Q: What does r2SCAN+rVV10 give for HgF (space group No. 139)?
A: The computed E_g^dir is 2.880 eV.

Task: estimate the rev-vdW-DF2 result for Na5H3F2 (space group No. 12).
Answer: m_h* (harmonic average over directions) 1.206 m₀

Q: What does DFT (r2SCAN) give for SrSeO4 (space group No. 88) (under biaxial strain of -1.5% in the (001) plane)?
A: The computed E_g is 4.62 eV.

Q: What does DFT (PBEsol) give for In4BSb5 (space group No. 44)?
A: The lowest zone-center optical phonon frequency (negative if imaginary) is 32.23 cm-1.

Q: What does DFT (r2SCAN) give for AlPtS2 (space group No. 166)?
A: The formation energy from the elements is -0.68 eV per atom.

Q: What does DFT (r2SCAN) give for ZnInAsSe (space group R3m)?
A: The m_h* (harmonic average over directions) is 0.132 m₀.

Task: estimate the DFT (PBEsol) result for Li2BiSbTe4 (space group No. 10).
Answer: volume per atom 27.9 Å^3/atom

Q: What does DFT-LDA give for CsClI6 (space group No. 166)?
A: The volume per atom is 41.5 Å^3/atom.

Q: What does DFT (PBEsol) give for ordered In0.5Al0.25Ga0.25Se (space group No. 1)?
A: The unit-cell edge length a is 6.423 Å, the b lattice parameter is 6.507 Å, the cell parameter along the c axis is 6.518 Å, the theoretical density is 5.162 g/cc and the mean nearest-neighbor separation is 2.542 Å.

Q: What does DFT (r2SCAN) give for BaCu2 (space group No. 191)?
A: The theoretical density is 5.958 g/cc, the mean nearest-neighbor separation is 2.800 Å, the unit-cell edge length a is 4.359 Å, the cell parameter along the c axis is 4.479 Å and the ⟨d_NN⟩ (Cu site, 3-fold coordination) is 2.516 Å.

Q: What does CHGNet 0.3.0 (machine-learned potential) give for CrB (space group No. 63) (remark: without LO-TO splitting)?
A: The highest phonon wavenumber at q = 0 (without LO–TO splitting) is 535 cm-1.

Task: estimate the optB88-vdW result for GaGeS (space group No. 166).
Answer: volume per atom 23.5 Å^3/atom